When Na2CdTe2 in Ibam is calculated with r2SCAN meta-GGA, the incompressibility is 20 GPa. When the barium metaniobate (001) surface in Pbam, #55 is calculated with HSE06, as a correction to r2SCAN (remark: about 0.7 eV more on a face of like energy), the electron affinity (EA) from the HSE06 hybrid functional is 2.37 eV and the ionization energy of the lowest-energy surface (HSE06) is 6.51 eV. When the zincblende beryllium telluride (110) surface is calculated with the study of adsorption in HSE06 (starting from r2SCAN's structures), the adsorption energy E_ads of S at the HSE06 level is 0.34 eV. When the Rh7Bi4S4 (111) surface in C2/m, #12 is calculated with r2SCAN meta-GGA (remark: perhaps lowered by a distortion), the surface energy σ is 0.7 J/m2. We ran rev-vdW-DF2 on the NbTe3 (001) surface in P21/m, #11 and found that its electron work function is 4.5 eV. When Ba5Nb2O10 in Cmc21, #36 is calculated with G0W0 from r2SCAN, the calculated minimum direct gap minus fundamental gap from G0W0, excluding exciton binding is 0.02 eV. When Ba3Ti2O7 in I4/mmm, #139 is calculated with HSE06 hybrid DFT, the calculated minimum direct band gap is 3.42 eV. When the cubic Laves phase lanthanum dialuminide (110) surface is calculated with r2SCAN meta-GGA, the electron work function is 3.6 eV.